First-principles data

Crystal & Space group & System & Method & Remark & Result & observed \\
\hline
HfNbC$_2$ & P4/mmm, tetragonal & - & PET-OMat-S (machine-learned potential) & without LO-TO splitting & highest zone-center phonon 599 cm-1 & - \\
NbCu2Ir & P4/mmm & - & DFT (r2SCAN) & without LO-TO splitting & highest zone-center phonon 237 cm-1 & - \\
hexagonal K$_3$Sb & - & - & DFT (PBEsol) & - & density 2.368 g/cm³; mean distance to the nearest neighbour 3.510 Å; lattice constant a 6.020 Å; mean distance from the K site to its first shell of neighbours 3.822 Å & density 2.35 g/cm³ (hexagonal, calculated from crystal structure), a = 6.037, c = 10.716 Å (hexagonal) \\
TaWAl$_4$ & P4/mmm, tetragonal & - & DFT (PBEsol) & - & volume 16 Å³/atom & - \\
8H-SiC & - & started as P63mc (form 2) & PET-OMAD-S (machine-learned potential) & - & formation energy -0.3 eV/atom & SiC (phase not stated): formation enthalpy -65.3 kJ/mol (298 K) \\
CuAu-ordered GaAlAs$_2$ & - & -1.2% biaxial strain in the (110) plane & DFT (PBEsol) & - & lattice constant a 4.024 Å; lattice constant c 5.613 Å; density 4.507 g/cm³; mean distance to the nearest neighbour 2.450 Å; shortest distance from As to its first shell of neighbours 2.448 Å; longest distance from As to its first shell of neighbours 2.458 Å & - \\
AgNCO & R3m, rhombohedral & - & DFT (PBEsol) & - & hole mass (harmonic mean over directions) 1.197 m_e & - \\
InYNAs & P3m1, trigonal & - & DFT (PBEsol) & - & hole mass (harmonic mean over directions) 0.194 m_e & - \\
Ba$_3$Zn$_2$Cd & P-3m1, trigonal & - & DFT (LDA) & - & volume 31 Å³/atom & - \\
Al$_2$AsSb & P-4m2, tetragonal & - & RPBE & - & hole mass (harmonic mean over directions) 0.202 m_e & - \\
Cr3Si-type V$_3$Pt & - & - & DFT (PBEsol) & - & formation energy -0.5 eV/atom & - \\
K2MgI4 & I4/mmm & - & DFT (PBEsol) & - & hole mass (harmonic mean over directions) 1.157 m_e; shear modulus (Hill average) 5.44 GPa; Young's modulus (Hill average) 14.54 GPa; elastic constant C11 28.52 GPa; elastic constant C12 5.83 GPa & - \\
GaAlP$_2$ & P3m1, trigonal & +1% biaxial strain in the (0001) plane & DFT (r2SCAN) & - & volume 21 Å³/atom & - \\
zinc-blende BeTe & - & at 4 GPa & DFT (PBEsol) & - & mean electronic relative permittivity 7.753; long-wavelength refractive index (mean over directions) 2.784; birefringence (extraordinary less ordinary index) 0.000 & BeTe (F-43m) at ambient pressure: refractive index 2.65 (at 589 nm); BeTe (zinc blende, F-43m) at ambient pressure: electronic permittivity 7 (298 K, infrared reflection) \\
ZrWSi$_2$ & P-6m2, hexagonal & - & r2SCAN+rVV10 & - & density of states within about 0.2 eV of the Fermi level 0.738 states/eV per atom; mean Fermi velocity 4.208 10⁵ m/s & - \\
rock-salt LiBr & Fm-3m & at 10 GPa & PET-OMAD-S (machine-learned potential) & - & bulk modulus 77 GPa & LiBr (Fm-3m) at ambient pressure: bulk modulus 23 GPa (298 K) \\